rev-vdW-DF2 run on surface reaction SiHCl₃_ads → SiHCl₂_ads + Cl_ads on single-crystal Ru(0001) (remark: it probably has a faster way to split; the saddle is mainly another motion than the bond's breaking; further bonds break past the saddle) finished: Cl–Si distance in the transition state, breaking bond = 2.10 Å, rigid-slab imaginary frequency at the first-order saddle point, given as a positive number = 165 cm^-1, net QTAIM charge on the adsorbate in the transition state = -0.13 e, ΔZPE‡ (forward) = -0.01 eV
r2SCAN+rVV10 run on bare NiSi (010) substrate (Pnma axes, b < a, c), surface Si atom (bonded to 4 Ni and Si, and to F and Mo of the adsorbate; 0.1 Å above the adsorbate-free surface's top heavy atom) beside reacted MoF6 (split into F4Mo (on Ni and Si) and 2 × F (on Si)), surface coverage 0.89 nm⁻² (remark: the thin slab distorts; the surface is metastable, as it has a lower form; other products may be lower) finished: minimum Si–Ni bond length = 2.30 Å, largest bonded Si–Ni distance = 2.42 Å, d(Si–Si) = 2.60 Å, bond length between surface Si and adsorbate F = 1.73 Å, bond length between surface Si and adsorbate Mo = 2.51 Å
ωB97M-V//PBE0-D3(BJ) run on gas-phase reaction BH2(OtBu) → BH2 + OtBu (remark: not checked against measurements) finished: ΔH_diss(298 K) of the bond = 591.6 kJ/mol, Gibbs free energy of reaction at 298 K and 1 bar = 541 kJ/mol, Gibbs free energy of reaction at 500 K and 1 bar = 506 kJ/mol, Gibbs free energy of reaction at 700 K and 1 bar = 471 kJ/mol
transition-state theory on rev-vdW-DF2//r2SCAN+rVV10 run on clean TiN(100), reaction [CH3O]* + Hf(NMe2)4 → NMe2* + [CH3O]Hf(NMe2)3 (Hf(NMe2)4 = tetrakis(dimethylamido)hafnium) at a full inhibitor layer of trimethoxy(propyl)silane (bound by Si(nPr)(OMe)3 → SiC5H13O2* + CH3O*; 1.7 per nm²), less one molecule per cell,, 1.78 nm² supercell, gas pressure 10 Pa (remark: not checked against measurements; from a constrained structure, not a true saddle; in the adsorbed product the ligand only bridges to the surface; its electronic state is in doubt; the constraint may raise the top; the products lie above the transition state; with estimated vibrations) finished: log10 of the backward rate constant (s⁻¹) at 250 °C = 7.7